DFT results

rev-vdW-DF2 predicts that the dissociation of adsorbed CH₂N into adsorbed CH₂ and N on Si/Ti-terminated C54 TiSi₂(131) (a < b < c setting) (remark: this method missed its lab check) has an activation barrier from the adsorbed reactant of 1.38 eV.
rev-vdW-DF2//r2SCAN+rVV10 gives the reaction Al* + 3 F* + Zn(C2H5)2(g) → Al vacancy + AlF2(C2H5)(g) + ZnF(C2H5)(g) at a top Al atom (originally bonded to 2 O and 2 F) on non-crystalline Al₂O₃ with 7.2 F atoms per square nanometre (1.11 nm^2 surface supercell) (remark: r2SCAN+rVV10 missed its lab check on which materials etch; one patch of a glass that a learned potential made; the surface is metastable, as it has a lower form) an overall reaction energy per atom removed of 3.25 eV.
r2SCAN on r2SCAN+rVV10 geometries gives one Kr atom in organosilica glass (SiCOH) with Si:CH3 = 3:1 (model composition Si₃₀C₁₀O₅₅H₃₀) (most favorable site in one cell, center to nearest glass atom 2.65 Å before insertion, shortest contact after insertion 2.87 Å for Kr–H) (remark: not checked against measurements; the glass is a bond-switching model) a solution energy (from the free gas, negative if bound) of -0.05 eV.
r²SCAN predicts that O interstitial defect in amorphous InGaZnO₄, cooling rate = 3 K/ps (at a site where it rests at charge 0 as a peroxide ion, with O bonded to Zn at 1.97 Å, Ga at 2.11 Å, In at 2.29 Å, and O bonded to Zn at 2.08 Å, Zn at 2.14 Å, Fermi level at the conduction band minimum, against ½O2) (remark: a learned potential made the glass; not checked against measurements, and a related check on crystals missed; one site in one model) has a formation energy (charge -2) of -0.77 eV.
r2SCAN+rVV10 gives the reaction HfCl4 → HfCl3* + Cl* at a full inhibitor layer of benzenethiol (bound by PhSH → C6H5* + S* + ½ H2; 2.0 per nm²), less one molecule per cell, on W (110), bare (simulation cell cross-section 1.48 nm²) (remark: not checked against measurements) a transition-state energy (relative to the separated reactants) of -2.47 eV, an activation barrier (from the adsorbed state) of 0.18 eV, a shift of the transition-state energy by the inhibitor (inhibited less uninhibited surface, each at its best site) of 0.55 eV and a reaction energy (from the separated reactants to the adsorbed products) of -3.04 eV.
PBE0-D3(BJ)//ωB97X-D3(BJ) gives the SF₂ + Cl channel of gas-phase SF₂Cl dissociation (remark: not checked against measurements) a bond dissociation energy at 0 K of 1.35 eV.
optB88-vdW//r2SCAN+rVV10 gives the reaction MoOCl4 → MoOCl3* + Cl* on bare Cu(111) (0.88 nm² cell) (remark: r2SCAN+rVV10 missed its lab check on barriers) an activation barrier (from the adsorbed state) of 0.35 eV and a transition-state energy (relative to the separated reactants) of -1.90 eV.
optB88-vdW//rev-vdW-DF2 gives the reaction NH3* + F* → NH2* + HF* on Al-terminated γ-TiAl(110) (remark: the same calculation in rev-vdW-DF2 missed its lab check; a lower minimum lies just before the saddle) an activation barrier from the separately adsorbed reactants of 1.57 eV.
ωB97M-V//ωB97X-D3(BJ) predicts that the gas-phase dissociation Bi(OMe)⁻ → Bi + OCH3⁻ (remark: not checked against measurements) has a dissociation energy at 0 K of 2.04 eV.
r²SCAN gives N at the Σ3 (111)[1-10] symmetric tilt grain boundary in fcc Rh (one solute atom per 0.75 nm²) (remark: only its sign was checked against measurements; the host has moments that may be an artifact) a Rice-Wang change in the work of separation per solute atom (negative if embrittling) (solute left where the cleavage finds it) of -0.47 eV and a change in the work of separation per area (solute left where the cleavage finds it) of -0.10 J/m².
r2SCAN+rVV10 predicts that wurtzite Al₀.₈₃Sc₀.₁₇N alloyed with Lu at 8.33% of the cation sites (unstressed, disorder represented by a single Al₃₆Sc₈Lu₄N₄₈ quasirandom cell) has a longitudinal sound speed along c at open circuit of 8.47 km/s.
PBE0-D3(BJ)//ωB97X-D3(BJ) gives the gas-phase electron-impact dissociative ionization SiBr₃I + e⁻ → I⁺ + SiBr₃ + 2e⁻ (remark: not checked against measurements) a thermochemical threshold energy at 0 K of 13.28 eV.
RPBE ΔSCF on r2SCAN+rVV10 geometries gives a C atom (in C6H12; bonded to 3 H and C; one of 2 alike) of reacted 3-hexyne (turned into C6H11 (with H from the slab, on H and Ru)) on Ru(0001) surface with a monolayer of hydrogen adsorbed at fcc hollow sites (surface coverage 0.99 nm⁻²) (remark: its lab check passed, but had no case like this; other products may be lower) a core-level C 1s binding energy (from the Fermi level, calibrated to one measured line) of 284.33 eV.
HSE gives interstitial Pt diffusion in 4H-CSi (path: the lowest for long-range travel within one plane, charge +2) (remark: not checked against measurements) a migration barrier of 2.03 eV.
ωB97M-V//r2SCAN+rVV10 gives the reaction SiH4(g) + H* → SiH3* + H2(g) (exchange with a surface group; the molecule's Si atom gives one of its own H atoms to the leaving group, and takes the surface's) at a surface Ge atom on hydrogen-terminated Ge(001)-2×1 surface (periodic surface cell, 2.56 nm²) (remark: not checked against measurements) an adsorption energy before reaction (negative if bound) of -0.28 eV, a reaction energy (from the separated reactants to the separated products) of -0.24 eV, a reaction energy (from the separated reactants to the adsorbed products, before desorption) of -0.28 eV and a desorption energy of the gaseous product of 0.05 eV.
r²SCAN predicts that ordered In-for-Si substitution (1 per 16 Si sites) in Si (space group No. 227) (modeled as electrically neutral Si₁₅In in a F4̄3m cell) has a mean lattice constant a (of the host's cell) of 5.508 Å and a volume change per In atom (from the pure host) of 12.3 Å³.
PBEsol on HSE06 geometries predicts that the Ti–H complex (Ti_{Si}–Hᵢ) in β-N₄Si₃ (charge -2, spin 1/2, about Cs symmetry, nucleus: N with 2 Si at 1.69 Å and 1 Ti at 2.07 Å, 2.07 Å from the atom with the most spin) has an isotropic ¹⁴N hyperfine coupling a of -5.52 MHz, an axial ¹⁴N hyperfine coupling b (A∥ = a + 2b) of -0.54 MHz, a quadrupole coupling eQVzz/h of ¹⁴N of 1.23 MHz and a net spin on the atom (in its Voronoi cell) of 0.023 electrons.
HSE gives Sb on Se's site in free-standing monolayer InSe (remark: such sites, shapes and spins missed their lab check) a net spin moment (charge -1) of 0.0 μB, a distance from the Sb atom to its nearest neighbour, In (charge -1) of 2.78 Å and a Bader charge of the Sb atom (charge -1) of -0.37 e.
transition-state theory on r2SCAN+rVV10 predicts that the reaction C5H9O2* + H2O → tBuCOOH + OH* at a full inhibitor layer of pivalic acid (bound by tBuCOOH + OH* → C5H9O2* + H2O; 2.8 per nm²) on amorphous SiO2 with 4.1 OH per nm² (1.45 nm² cell, gas at 10 Pa) (remark: this method missed its lab check on layers' densities and losses; a higher saddle may lie on the way; one patch of a glass that a learned potential made; the loss may only thin the layer; the slab has a lower form) has a log10 of the net rate per site in s⁻¹, ignoring competing reactions (150 °C) of -2.9, a log10 of the net rate per site in s⁻¹, ignoring competing reactions (250 °C) of -2.3, a log10 of the net rate per site in s⁻¹, ignoring competing reactions (350 °C) of -1.9 and a log10 of the net rate per site in s⁻¹, ignoring competing reactions (450 °C) of -1.5.
non-spin-polarized r2SCAN+rVV10//rev-vdW-DF2 gives the reaction SiH2Br* → SiH2* + Br* on tetragonal MoSi2(112) (remark: the same calculation in rev-vdW-DF2 missed its lab check; these minima needn't be the lowest) a forward barrier from the local minimum just before the transition state of 0.512 eV and a reverse barrier from the local minimum just after the transition state of 0.864 eV.
rev-vdW-DF2//r2SCAN+rVV10 gives SiMe3(NHSiMe3) adsorbed on bare monoclinic WO3(001) (0.92 intact molecules per nm²) (remark: not checked against measurements; the gap nearly closes, so it's sensitive to the cell and method; at best metastable, as a reacted form is lower in r2SCAN+rVV10) an adsorption energy (negative if bound) of -0.81 eV.
ωB97M-V//ωB97X-D3(BJ) predicts that the gas-phase dissociation Mo(MeCp)(CO)(NO)⁻ → Mo(MeCp)(CO) + NO⁻ (remark: not checked against measurements; a ground state's spin is unsure) has a dissociation energy at 0 K of 4.37 eV.
CCSD(T)//ωB97X-D3(BJ) gives the CHCHO + H channel of gas-phase CH₂CHO dissociation (parent molecule: vinoxy radical) (remark: not checked against measurements; a species has a lower, rearranged form) a bond dissociation energy at 0 K of 4.68 eV.
r2SCAN+rVV10//rev-vdW-DF2 gives the reaction 2 NH2* → NH3* + NH* on N/Ti-terminated TiN(100) (remark: not checked against measurements) a reaction energy (each species adsorbed separately) of 0.51 eV.